Simulation summary

At the PET-OMat-S (machine-learned potential) level, SnGe6SeS4Te2 (Imm2) (remark: doubtful: the cell and its end members may not have kept one structure) shows an energy of mixing from SnGe6Se5Te2 and SnGe6S5Te2 in the Imm2 structure of 6.239 meV/atom.

At the PBEsol level, SnGe6Se2S3Te2 (Imm2) (remark: doubtful: the cell and its end members may not have kept one structure) shows an energy of mixing from SnGe6Se5Te2 and SnGe6S5Te2 in the Imm2 structure of 7.141 meV/atom.